Task: estimate the r2SCAN on an unrelaxed geometry taken from a crystal result for gaseous Fe2(CO)6(Se2) (from the crystal with space group P-1, 2 formula units per primitive cell).
Answer: S = 1 − S = 0 energy difference 178 kJ/mol, S = 2 − S = 0 energy difference 375 kJ/mol, S = 3 − S = 0 energy difference 586 kJ/mol, S = 4 − S = 0 energy difference 918 kJ/mol and S = 5 − S = 0 energy difference 1223 kJ/mol